Computed values

Crystal  Symmetry  Case  Theory  Remark  Result
Ba4Pt3Ga  Pmm2  -  r2SCAN  -  Fermi-level density of states g(EF) in the presence of SOC 0.54 per eV per atom
HfNb2Ge  Cmcm  -  r2SCAN  -  absorption cross section per particle volume (C_abs/V) for a small sphere immersed in water, 400 to 700 nm 13 μm²/μm³; absorption cross section per particle volume (C_abs/V) for a small sphere immersed in water, 700 to 1350 nm 4.1 μm²/μm³
ludwigite-type Ni5SnO10B2  Pnma  -  r2SCAN+U  -  linear pressure coefficient of Eg 18.2 meV/GPa; computed V(dE_g/dV) -3.26 eV; logarithmic derivative of the magnetic moment with respect to volume 0.04; modulus of hydrostatic compression 179 GPa
HfCu8In3  R3m  -  r2SCAN  metallic, and in good metals electrons carry most of the heat  B/G ratio 2.28; longitudinal wave speed cL 4.60 km/s; transverse speed of sound 2.42 km/s; average sound velocity 2.71 km/s; Debye temperature 330 K; minimum lattice thermal conductivity 0.88 W m⁻¹ K⁻¹
trigonal CrCsTeO6  P312  -  r2SCAN shifted to the HSE06 gap  -  computed blueshift of the absorption onset from the bandgap 0.07 eV; E_onset (direct absorption, α = 10/μm) 3.64 eV; linear absorption coefficient (direct transitions, 589 nm) 0.00 per μm; ideal solar cell efficiency for a 0.5 μm thick absorber with direct absorption only 5.6 %
orthorhombic HgMgSe2  Pna21  -  r2SCAN+rVV10  -  E_form -0.8 eV atom⁻¹
tetragonal Sn3PdSr  I4mm  -  r2SCAN  -  bulk modulus 64 GPa
tetragonal Rb5Se3  I4/m  -  r2SCAN+rVV10  -  hole effective mass mh* in the (001) plane 7.3 m₀; hole effective mass along c 6.1 m₀
orthorhombic Ir2BaGe2  Fddd  recoil-free γ-ray resonance absorption by iridium-193  r2SCAN  -  Ir Mössbauer shift δ (w.r.t. Ir metal) -0.30 mm/s
monoclinic Al2ZnAg  P2/m  -  r2SCAN  -  R(450 nm) 76 %; R(550 nm) 74 %; R(633 nm) 80 %; R(650 nm) 80 %
Nd5Co21B4  P6/mmm  -  r2SCAN  -  electron occupation of the 5d subshell per neodymium atom 2.5; DOS-weighted average of E − EF over occupied Nd 5d states -2.83 eV; electron occupation of the 3d subshell per cobalt atom 7.8; DOS-weighted average of E − EF over occupied Co 3d states -2.44 eV; electron occupation of the 2p subshell per boron atom 2.7; DOS-weighted average of E − EF over occupied B 2p states -3.99 eV
monoclinic Mn8BiLa3O20  Pm  -  r2SCAN+U  -  VB1–VB2 splitting in the spin channel of the VBM 0.00 eV
monoclinic CrFeRbF6  C2  -  r2SCAN+U  -  principal component of the electric field gradient at the chromium site 0.69 ×10²¹ V/m²; asymmetry parameter η of the Cr EFG tensor 0.33; modulus of the chromium nuclear quadrupole coupling e²Qq/h 2.52 MHz; highest Cr NQR frequency 1.28 MHz
orthorhombic InBaCs2Br5  Cmc21  -  r2SCAN+rVV10  -  minimum indium–bromine bond distance d_min 2.95 Å; minimum barium–bromine bond distance d_min 3.15 Å; minimum cesium–bromine bond distance d_min 3.67 Å
cubic GaZnIrSc  F-43m  -  r2SCAN  -  electron occupation of the 3d subshell per scandium atom 2.2; DOS-weighted average of E − EF over occupied Sc 3d states -2.48 eV; electron occupation of the 5d subshell per iridium atom 8.2; DOS-weighted average of E − EF over occupied Ir 5d states -2.64 eV; electron occupation of the 3d subshell per zinc atom 9.9; DOS-weighted average of E − EF over occupied Zn 3d states -7.46 eV
Hf2ZrN2  R-3m  -  r2SCAN  -  ωp 3.41 eV; root mean square (RMS) electron velocity on the Fermi surface 4.90 ×10⁵ m/s; interconnect figure of merit ρλ 21.3 ×10⁻¹⁶ Ω m²; minimum plasma frequency 3.00 eV; largest principal plasma frequency 4.11 eV; electrical resistivity times electron mean free path (ρ·λ) for transport along the best axis 16.3 ×10⁻¹⁶ Ω m²